| Crystal | Symmetry | System | Method | Result |
|---|---|---|---|---|
| Cs3TaSe4 | I-42m | at 1.5 GPa | optB88-vdW | reciprocal of the direction-averaged inverse hole effective mass 1.728 m_0 |
| lanthanum gold germanide LaAu4Ge3 | P4/mmm, tetragonal | - | PET-OMat-S (machine-learned potential) | formation enthalpy -0.39 eV per atom |
| CdTiN2 | I41/amd | - | PET-OMat-S (machine-learned potential) | frequency of the lowest Γ-point optical mode (negative values denote imaginary frequencies) -366.5 cm⁻¹ |
| rubidium scandium bismuth telluride Rb2Sc2Bi2Te | I4/mmm, tetragonal | - | r²SCAN | calculated bandgap energy 0.00 eV |